Computed values

r2SCAN meta-GGA run on KBa4B3N6 (R-3m) finished: heat of formation = -1.12 eV per atom
a learned potential, on slabs that it relaxed and DFT didn't run on CuNiF4 (Cmmm) finished: area-weighted surface energy of the Wulff shape (MLIP-relaxed slabs, no DFT relaxation) = 0.56 J/m^2, area fraction of the dominant facet family in the Wulff shape (MLIP-relaxed slabs, no DFT relaxation) = 50 %, flatness of the equilibrium crystal shape from slabs relaxed with a machine-learning potential rather than DFT = 1.07, Wulff shape elongation (MLIP-relaxed slabs, no DFT relaxation) = 1.11, equilibrium morphology sphericity (slabs optimised by ML potential, not by DFT) = 0.92
HSE06 hybrid DFT run on Cs3YF6 (Fm-3m) finished: calculated E_g = 7.81 eV
r2SCAN meta-GGA run on MgPtSi (Pnma) finished: net magnetic moment μ = 0.00 μB per atom
r2SCAN+rVV10 run on Th2NiC2 (I4/mmm) finished: net magnetic moment μ = 0.00 μB per atom
PET-MAD (on structures that it relaxed, not DFT) run on IrZnSn (111) surface (F-43m) finished: dissociative adsorption barrier of gas-phase H2O (MLIP, on MLIP-relaxed structures) = 0.31 eV, dissociation barrier of adsorbed H2O (MLIP, on MLIP-relaxed structures) = 0.65 eV
r2SCAN meta-GGA run on Mo5SiSb2 (211) surface (I4/mcm) finished: WF = 4.27 eV
HSE (25% exact exchange in Si, 33% in Ge) run on Ga-doped Ge with a doping level of 10^20.08 cm⁻³ and a growth temperature of 800 °C finished: acceptor energy level = 0.00983 eV
HSE06 hybrid DFT run on KErTe2 (R-3m) (remark: 4f levels left out) finished: calculated lowest direct bandgap = 3.10 eV
r2SCAN+rVV10 run on Rb6Ba3P4S16 (P-4) finished: net magnetic moment μ = 0.00 μB per atom
DFT (PBE) run on BaIr2Al2 (103) surface (P4/nmm) finished: WF = 3.45 eV
r2SCAN meta-GGA run on sodium lanthanum sulfide (I41/amd) finished: calculated E_g = 2.79 eV
DD-RSH-CAM with spin-orbit coupling run on Ba2ZnAsN (P21/m) finished: offset of the lowest direct gap above the band gap calculated with DD-RSH-CAM = 0.05 eV
GW (G₀W₀@r2SCAN) run on RbLiZnO2 (C2/c), start: r²SCAN finished: calculated E_g = 4.99 eV
r2SCAN meta-GGA run on cesium auride (Fm-3m) finished: shear modulus G = 4 GPa, elastic modulus = 11 GPa
r2SCAN meta-GGA run on GaN: GaN with 1 O and 3 H added, and 1 Ga and 1 N removed, in charge state +1, structure 6a06c5 finished: energy relative to the initial configuration = -3.39 eV
G₀W₀@r2SCAN run on AgAlSeS (I212121) finished: calculated fundamental band gap from G₀W₀ = 3.00 eV
r2SCAN+rVV10 run on Ti2Rh (I4/mmm) finished: heat of formation = -0.66 eV per atom
r2SCAN (on a learned potential's structures, which DFT didn't relax again where its forces were small, with any size correction from that potential's own relaxations) run on weberite (Na2MgAlF7) finished: sodium vacancy migration energy for three-dimensional diffusion = 0.58 eV
Our DFT code (r2SCAN, Freysoldt) run on three-coordinated vacancy in HfO2 (Δμ(O) = −2.1 eV) finished: trap depth of the first electron = 1.84 eV, defect relaxation energy for the first captured electron = 1.11 eV, correlation energy (U) = 0.561 eV, E_B = 0.000 eV
r2SCAN meta-GGA run on La3PtGe2 (001) surface (Pnma) finished: specific surface energy = 0.99 J/m^2
r2SCAN meta-GGA run on potassium orthovanadate (Pnma) finished: mass density = 2.77 g cm⁻³, crystal binding energy relative to isolated atoms = 4.70 eV per atom
VASP (PBEsol with hybrid band edges) run on niobium-doped WSe2 with a dopant concentration of 10^18.5 cm⁻³, annealed at 675 °C after growth at 800 °C, an anion share of 0.6 and a hydrogen partial pressure of 10^−4 bar (remark: in holes, at the solubility limit) finished: log10 doping limit (cm⁻³) = 20.59
r2SCAN+rVV10 run on Zr2VAs2 (P4/nmm) finished: net magnetic moment μ = 0.00 μB per atom